r2SCAN meta-GGA run on ordered In₀.₈Al₀.₂As (I-4m2) finished: hole effective mass mh* harmonically averaged over directions = 0.087 m_e
optB86b-vdW run on SnMg₃SrN₄ (Cm) (remark: doubtful) finished: hole effective mass mh* harmonically averaged over directions = 1.160 m_e
r2SCAN meta-GGA run on GaInLa₂O₆ (R-3) (remark: doubtful) finished: hole effective mass mh* harmonically averaged over directions = 1.502 m_e
MS1 run on MgBa₂S₂BrCl (I4mm) finished: hole effective mass mh* harmonically averaged over directions = 0.842 m_e, ΔH_mix relative to Ba₂MgS₂Br₂ (I4/mmm) and Ba₂MgS₂Cl₂ (I4/mmm) = 1.055 meV/atom